| compound | space group | system | method | result |
|---|---|---|---|---|
| SrSnSe2 | Cm | 119Sn Mössbauer spectrum | r2SCAN+rVV10 | δ(Sn) relative to CaSnO3 or SnO2 3.56 mm/s; electric quadrupole splitting at the tin nucleus -0.58 mm/s; electric field gradient (EFG) Vzz at tin nuclei 6.28 ×10²¹ V/m²; Sn quadrupolar asymmetry parameter ηQ 0.83 |
| Ba2AgSn | Fm-3m, cubic | 119Sn Mössbauer spectrum | r²SCAN | δ(Sn) relative to CaSnO3 or SnO2 2.11 mm/s; electric quadrupole splitting at the tin nucleus 0.00 mm/s |
| KNa2Sn2I7 | Imm2, orthorhombic | 119Sn Mössbauer spectrum | r2SCAN+rVV10 | δ(Sn) relative to CaSnO3 or SnO2 3.85 mm/s; electric quadrupole splitting at the tin nucleus 0.17 mm/s; electric field gradient (EFG) Vzz at tin nuclei 1.78 ×10²¹ V/m²; Sn quadrupolar asymmetry parameter ηQ 0.99 |
| Cs2LiSnBr5 | Cmc2_1, orthorhombic | 119Sn Mössbauer spectrum | r2SCAN+rVV10 | δ(Sn) relative to CaSnO3 or SnO2 4.21 mm/s; electric quadrupole splitting at the tin nucleus 0.59 mm/s; electric field gradient (EFG) Vzz at tin nuclei -6.95 ×10²¹ V/m²; Sn quadrupolar asymmetry parameter ηQ 0.43 |
| Ca8AgSn2 | C2/m, monoclinic | 119Sn Mössbauer spectrum | r²SCAN | δ(Sn) relative to CaSnO3 or SnO2 1.84 mm/s; electric quadrupole splitting at the tin nucleus 0.45 mm/s; electric field gradient (EFG) Vzz at tin nuclei 4.72 ×10²¹ V/m²; Sn quadrupolar asymmetry parameter ηQ 0.99 |
| SrPd2SnSb | P4/nmm, tetragonal | 119Sn Mössbauer spectrum | r²SCAN | δ(Sn) relative to CaSnO3 or SnO2 1.85 mm/s; electric quadrupole splitting at the tin nucleus 0.99 mm/s; electric field gradient (EFG) Vzz at tin nuclei -12.0 ×10²¹ V/m²; Sn quadrupolar asymmetry parameter ηQ 0.00 |
| Ca2Ag3Ga4Sn | P-4m2 | 119Sn Mössbauer spectrum | r²SCAN | δ(Sn) relative to CaSnO3 or SnO2 1.88 mm/s; electric quadrupole splitting at the tin nucleus 0.44 mm/s; electric field gradient (EFG) Vzz at tin nuclei -5.30 ×10²¹ V/m²; Sn quadrupolar asymmetry parameter ηQ 0.00 |
| PrNi5Sn | P6_3/mmc, hexagonal | 119Sn Mössbauer spectrum | r²SCAN | δ(Sn) relative to CaSnO3 or SnO2 1.59 mm/s; electric quadrupole splitting at the tin nucleus 0.90 mm/s; electric field gradient (EFG) Vzz at tin nuclei -10.8 ×10²¹ V/m²; Sn quadrupolar asymmetry parameter ηQ 0.00 |
| Mg2SnI6 | C2/m, monoclinic | 119Sn Mössbauer spectrum | r2SCAN+rVV10 | δ(Sn) relative to CaSnO3 or SnO2 4.07 mm/s; electric quadrupole splitting at the tin nucleus -0.09 mm/s; electric field gradient (EFG) Vzz at tin nuclei 1.10 ×10²¹ V/m²; Sn quadrupolar asymmetry parameter ηQ 0.46 |
| La2Pd4Zn3Sn | P-4m2, tetragonal | 119Sn Mössbauer spectrum | r²SCAN | δ(Sn) relative to CaSnO3 or SnO2 1.75 mm/s; electric quadrupole splitting at the tin nucleus 0.42 mm/s; electric field gradient (EFG) Vzz at tin nuclei -5.06 ×10²¹ V/m²; Sn quadrupolar asymmetry parameter ηQ 0.00 |
| Ti6CuSn2 | P-62m, hexagonal | 119Sn Mössbauer spectrum | r²SCAN | δ(Sn) relative to CaSnO3 or SnO2 1.73 mm/s; electric quadrupole splitting at the tin nucleus -1.39 mm/s; electric field gradient (EFG) Vzz at tin nuclei 16.7 ×10²¹ V/m²; Sn quadrupolar asymmetry parameter ηQ 0.00 |
| Ba3Sn2O7 | Cmmm, orthorhombic | 119Sn Mössbauer spectrum | r2SCAN+rVV10 | δ(Sn) relative to CaSnO3 or SnO2 0.12 mm/s; electric quadrupole splitting at the tin nucleus -0.50 mm/s; electric field gradient (EFG) Vzz at tin nuclei 5.40 ×10²¹ V/m²; Sn quadrupolar asymmetry parameter ηQ 0.85 |
| MgNiIrSn | I-4m2, tetragonal | 119Sn Mössbauer spectrum | r²SCAN | δ(Sn) relative to CaSnO3 or SnO2 1.23 mm/s; electric quadrupole splitting at the tin nucleus 0.10 mm/s; electric field gradient (EFG) Vzz at tin nuclei -1.25 ×10²¹ V/m²; Sn quadrupolar asymmetry parameter ηQ 0.00 |
| K2TiSnO4 | Pmmn, orthorhombic | 119Sn Mössbauer spectrum | r²SCAN | δ(Sn) relative to CaSnO3 or SnO2 2.69 mm/s; electric quadrupole splitting at the tin nucleus 2.32 mm/s; electric field gradient (EFG) Vzz at tin nuclei -27.2 ×10²¹ V/m²; Sn quadrupolar asymmetry parameter ηQ 0.41 |
| TlAuSnS3 | P2_1/m, monoclinic | 119Sn Mössbauer spectrum | r2SCAN+rVV10 | δ(Sn) relative to CaSnO3 or SnO2 1.24 mm/s; electric quadrupole splitting at the tin nucleus 0.57 mm/s; electric field gradient (EFG) Vzz at tin nuclei -6.57 ×10²¹ V/m²; Sn quadrupolar asymmetry parameter ηQ 0.49 |
| Bi2Sn2Te2S3 | P-3m1, trigonal | 119Sn Mössbauer spectrum | r2SCAN+rVV10 | δ(Sn) relative to CaSnO3 or SnO2 3.84 mm/s; electric quadrupole splitting at the tin nucleus -0.04 mm/s; electric field gradient (EFG) Vzz at tin nuclei 0.46 ×10²¹ V/m²; Sn quadrupolar asymmetry parameter ηQ 0.00 |